DFT results

the ScInSe2 (11-20) surface (R-3m) (5.8-Å-thick slab) was studied in MS2, where its IP equals 4.34 eV.
the cerium diphosphide (0 1 0) surface (P2_1/c) (6.2-Å-thick slab) was studied in DFT (PBEsol), where its work function φ equals 3.40 eV.
Within DFT (r2SCAN), the (010) surface of Ca2Ni (Pnma) (3.9 Å film) is found to have a mean density of states in a window of roughly ±0.2 eV centred on EF of 0.812 states/eV per atom.
Within DFT (PBEsol), Rb2Al2Se3S (Pm) is found to have a computed electronic band gap of 2.72 eV.
The (11-20) surface of HgZn3S3Te (P3m1) (8.0 Å film) was studied in EV93, where its IP equals 5.18 eV.
Within DFT (PBEsol), Sr_Ba (6-fold site) in Ba3MoO6 (C2/m) (1 out of 12) is found to have a computed widest gap in the density of states around EF of 2.017 eV and a computed E_LUMO − E_HOMO of 2.017 eV.
Within r²SCAN+SOC, the (100) surface of In2AlN2As (Imm2) (9.2 Å film) is found to have a computed electronic band gap of 0.80 eV.
Within DFT (PBEsol), the (10-10) surface of Y2SiSe (R-3m) (7.0 Å film) is found to have a computed electronic band gap of 0.00 eV.
Within hybrid DFT (HSE06), TiCr6P4 (P-6m2) (remark: doubtful: it includes the strain energy of another functional's geometry) is found to have a heat of formation of 0.00 eV/atom.
Within DFT (PBEsol), the AuGa (1 1 0) surface (Pnma) (4.7-Å-thick slab) is found to have a surface energy of 0.92 J/m^2.
Ru_Cd in sphalerite-type cadmium selenide (1 out of 16) was studied in DFT (PBEsol), where its ΔE_sub equals 3.27 eV.
Within SCAN, Pb4Sn3Se7 (C2/m) is found to have a computed E_LUMO − E_HOMO of 0.131 eV.
ordered Ta2.5Nb0.5Si2 (P4/m) was studied in DFT (r2SCAN), where its compression modulus equals 221 GPa.
the Mg2ScSn3 (1 0 0) surface (Cmmm) (6.7-Å-thick slab) was studied in hybrid DFT (HSE06) (remark: doubtful), where its mean density of states in a window of roughly ±0.2 eV centred on EF equals 0.503 states/eV per atom.
Within DFT (r2SCAN), the antifluorite rubidium oxide (1 1 0) surface (14.2-Å-thick slab) is found to have a CBM depth below vacuum of 0.97 eV.
Within DFT (r2SCAN), the Sc2Ru3Al (0 1 0) surface (Cmmm) (6.6-Å-thick slab) is found to have a mean NN distance of 2.643 Å, a geometric slab thickness excluding atomic radii of 4.370 Å and a closest atom–atom distance of 2.588 Å.